FeNi2 (P-3m1), neutral Fe_Ni center, 27-atom simulation cell, Fe-rich chemical potentials
functional: DFT (r2SCAN)
formation enthalpy: -0.06 eV

Sb2Se (P-3m1), neutral B interstitial, 36-atom cell, Sb-rich
functional: optB88-vdW
remark: doubtful: it includes the strain energy of another functional's geometry
formation enthalpy: 2.84 eV

GaIr2Ti (I4/mmm), neutral B_i center, pure-element reservoirs, 32-atom supercell
functional: hybrid DFT (HSE06)
remark: doubtful: it includes the strain energy of another functional's geometry
formation enthalpy: 1.78 eV

LaPd9In2 (P4/mmm), neutral Pd vacancy (site 2 of 4), 24-atom cell, from the pure elements
functional: DFT (r2SCAN)
formation enthalpy: 1.16 eV

S2Se2SnTa (P-3m1), neutral Va_Se center, pure-element reservoirs, 24-atom supercell
functional: rev-vdW-DF2
formation enthalpy: 2.69 eV

InMg5 (Cmmm), neutral In_Mg center (site 3 of 3), 36-atom simulation cell, In-rich chemical potentials
functional: hybrid DFT (HSE06)
remark: doubtful: it includes the strain energy of another functional's geometry
formation enthalpy: -0.35 eV

AgAl3Cu (I4mm), neutral Va_Ag center, pure-element reservoirs, 45-atom supercell
functional: SG4
remark: doubtful: it includes the strain energy of another functional's geometry
formation enthalpy: 0.67 eV

CoGaRuSi (F-43m), neutral Ga_Co center, pure-element reservoirs, 32-atom supercell
functional: DFT-PBEsol
formation enthalpy: 2.99 eV

Au9Ca3Sn2 (C2/m), neutral He_i center, pure-element reservoirs, 28-atom supercell
functional: DFT (r2SCAN)
formation enthalpy: 1.08 eV

NbTe4Zr (C2/m), neutral Va_Nb center, pure-element reservoirs, 36-atom supercell
functional: PET-OMAD-S (machine-learned potential)
remark: doubtful: it includes the strain energy of another functional's geometry
formation enthalpy: 2.76 eV

CMoNTi (P3), neutral Va_C center, pure-element reservoirs, 36-atom supercell
functional: DFT-PBEsol
formation enthalpy: -0.42 eV

Mn3O7Zn (R-3), neutral Mn_Zn center, pure-element reservoirs, 44-atom supercell
functional: DFT (r2SCAN)
remark: not the ground state
formation enthalpy: -0.66 eV